Calculated properties

[binary-encounter-Bethe (BEB) theory on Hartree-Fock orbitals with an ωB97M-V threshold] gaseous CuCl(thf), name: chloro(tetrahydrofuran)copper (remark: not checked against measurements; its ionization threshold is unsure; Hartree-Fock's electronic state may differ from DFT's): total electron-impact ionization cross section at 70 eV = 16.6 Å², total electron-impact ionization cross section at 100 eV = 16.7 Å², total electron-impact ionization cross section at 200 eV = 14.2 Å², total electron-impact ionization cross section at 500 eV = 9.00 Å², total electron-impact ionization cross section at 1000 eV = 5.66 Å²
[binary-encounter-Bethe (BEB) theory on Hartree-Fock orbitals with an ωB97M-V threshold] gaseous InCl(NH2), name: amidochloroindium (remark: not checked against measurements): total electron-impact ionization cross section at 70 eV = 9.72 Å², total electron-impact ionization cross section at 100 eV = 9.47 Å², total electron-impact ionization cross section at 200 eV = 7.66 Å², total electron-impact ionization cross section at 500 eV = 4.63 Å², total electron-impact ionization cross section at 1000 eV = 2.85 Å²
[binary-encounter-Bethe (BEB) theory on Hartree-Fock orbitals with an ωB97M-V threshold] gaseous TaCl4(NMe2), name: tetrachloro(dimethylamido)tantalum (remark: not checked against measurements; Hartree-Fock's electronic state may differ from DFT's): total electron-impact ionization cross section at 70 eV = 22.8 Å², total electron-impact ionization cross section at 100 eV = 22.2 Å², total electron-impact ionization cross section at 200 eV = 17.5 Å², total electron-impact ionization cross section at 500 eV = 10.2 Å², total electron-impact ionization cross section at 1000 eV = 6.19 Å²
[binary-encounter-Bethe (BEB) theory on Hartree-Fock orbitals with an ωB97M-V threshold] gaseous CBrI, name: bromoiodomethylene (remark: not checked against measurements): total electron-impact ionization cross section at 70 eV = 10.8 Å², total electron-impact ionization cross section at 100 eV = 10.0 Å², total electron-impact ionization cross section at 200 eV = 7.45 Å², total electron-impact ionization cross section at 500 eV = 4.15 Å², total electron-impact ionization cross section at 1000 eV = 2.47 Å²
[binary-encounter-Bethe (BEB) theory on Hartree-Fock orbitals with an ωB97M-V threshold] gaseous GeCl4(PMe3), name: tetrachloro(trimethylphosphine)germanium (remark: not checked against measurements): total electron-impact ionization cross section at 70 eV = 26.6 Å², total electron-impact ionization cross section at 100 eV = 25.6 Å², total electron-impact ionization cross section at 200 eV = 19.8 Å², total electron-impact ionization cross section at 500 eV = 11.4 Å², total electron-impact ionization cross section at 1000 eV = 6.82 Å²
[binary-encounter-Bethe (BEB) theory on Hartree-Fock orbitals with an ωB97M-V threshold] gaseous TaCl4(acac), name: (acetylacetonato)tetrachlorotantalum (remark: not checked against measurements; Hartree-Fock's electronic state may differ from DFT's): total electron-impact ionization cross section at 70 eV = 28.3 Å², total electron-impact ionization cross section at 100 eV = 27.9 Å², total electron-impact ionization cross section at 200 eV = 22.4 Å², total electron-impact ionization cross section at 500 eV = 13.3 Å², total electron-impact ionization cross section at 1000 eV = 8.07 Å²
[binary-encounter-Bethe (BEB) theory on Hartree-Fock orbitals with an ωB97M-V threshold] gaseous AsClBr, name: bromochloroarsenic (remark: not checked against measurements): total electron-impact ionization cross section at 70 eV = 10.7 Å², total electron-impact ionization cross section at 100 eV = 10.0 Å², total electron-impact ionization cross section at 200 eV = 7.49 Å², total electron-impact ionization cross section at 500 eV = 4.19 Å², total electron-impact ionization cross section at 1000 eV = 2.49 Å²
[binary-encounter-Bethe (BEB) theory on Hartree-Fock orbitals with an ωB97M-V threshold] gaseous SH(NMe2), name: (dimethylamido)hydridosulfur (remark: not checked against measurements): total electron-impact ionization cross section at 70 eV = 11.5 Å², total electron-impact ionization cross section at 100 eV = 11.1 Å², total electron-impact ionization cross section at 200 eV = 8.74 Å², total electron-impact ionization cross section at 500 eV = 5.07 Å², total electron-impact ionization cross section at 1000 eV = 3.06 Å²
[binary-encounter-Bethe (BEB) theory on Hartree-Fock orbitals with an ωB97M-V threshold] gaseous ReF, name: rhenium monofluoride (remark: not checked against measurements; its ionization threshold is unsure; Hartree-Fock's electronic state may differ from DFT's; a ground state's spin is unsure): total electron-impact ionization cross section at 70 eV = 5.96 Å², total electron-impact ionization cross section at 100 eV = 5.88 Å², total electron-impact ionization cross section at 200 eV = 4.87 Å², total electron-impact ionization cross section at 500 eV = 3.00 Å², total electron-impact ionization cross section at 1000 eV = 1.86 Å²
[binary-encounter-Bethe (BEB) theory on Hartree-Fock orbitals with an ωB97M-V threshold] gaseous IrBr, name: iridium monobromide (remark: not checked against measurements; Hartree-Fock's electronic state may differ from DFT's): total electron-impact ionization cross section at 70 eV = 10.4 Å², total electron-impact ionization cross section at 100 eV = 9.88 Å², total electron-impact ionization cross section at 200 eV = 7.70 Å², total electron-impact ionization cross section at 500 eV = 4.48 Å², total electron-impact ionization cross section at 1000 eV = 2.70 Å²
[binary-encounter-Bethe (BEB) theory on Hartree-Fock orbitals with an ωB97M-V threshold] gaseous SeH(SiH3), name: hydrido(silyl)selenium (remark: not checked against measurements): total electron-impact ionization cross section at 70 eV = 8.91 Å², total electron-impact ionization cross section at 100 eV = 8.22 Å², total electron-impact ionization cross section at 200 eV = 6.02 Å², total electron-impact ionization cross section at 500 eV = 3.32 Å², total electron-impact ionization cross section at 1000 eV = 1.96 Å²
[binary-encounter-Bethe (BEB) theory on Hartree-Fock orbitals with an ωB97M-V threshold] gaseous SiMe3(dmae), name: (2-dimethylaminoethoxy)trimethylsilane (remark: not checked against measurements): total electron-impact ionization cross section at 70 eV = 25.6 Å², total electron-impact ionization cross section at 100 eV = 25.1 Å², total electron-impact ionization cross section at 200 eV = 20.0 Å², total electron-impact ionization cross section at 500 eV = 11.8 Å², total electron-impact ionization cross section at 1000 eV = 7.14 Å²
[binary-encounter-Bethe (BEB) theory on Hartree-Fock orbitals with an ωB97M-V threshold] gaseous IMe, name: 1,3-dimethylimidazol-2-ylidene (remark: not checked against measurements): total electron-impact ionization cross section at 70 eV = 15.1 Å², total electron-impact ionization cross section at 100 eV = 14.8 Å², total electron-impact ionization cross section at 200 eV = 11.9 Å², total electron-impact ionization cross section at 500 eV = 7.03 Å², total electron-impact ionization cross section at 1000 eV = 4.28 Å²
[binary-encounter-Bethe (BEB) theory on Hartree-Fock orbitals with an ωB97M-V threshold] gaseous Hf(GeH3)Cl3, name: trichloro(germyl)hafnium (remark: not checked against measurements; Hartree-Fock's electronic state may differ from DFT's): total electron-impact ionization cross section at 70 eV = 16.9 Å², total electron-impact ionization cross section at 100 eV = 16.1 Å², total electron-impact ionization cross section at 200 eV = 12.4 Å², total electron-impact ionization cross section at 500 eV = 7.08 Å², total electron-impact ionization cross section at 1000 eV = 4.24 Å²
[binary-encounter-Bethe (BEB) theory on Hartree-Fock orbitals with an ωB97M-V threshold] gaseous ZnBr, name: zinc monobromide (remark: not checked against measurements): total electron-impact ionization cross section at 70 eV = 7.32 Å², total electron-impact ionization cross section at 100 eV = 6.90 Å², total electron-impact ionization cross section at 200 eV = 5.42 Å², total electron-impact ionization cross section at 500 eV = 3.32 Å², total electron-impact ionization cross section at 1000 eV = 2.09 Å²
[binary-encounter-Bethe (BEB) theory on Hartree-Fock orbitals with an ωB97M-V threshold] gaseous ZnO, name: zinc monoxide (remark: not checked against measurements; its ionization threshold is unsure; spin-contaminated): total electron-impact ionization cross section at 70 eV = 4.28 Å², total electron-impact ionization cross section at 100 eV = 4.34 Å², total electron-impact ionization cross section at 200 eV = 3.84 Å², total electron-impact ionization cross section at 500 eV = 2.61 Å², total electron-impact ionization cross section at 1000 eV = 1.71 Å²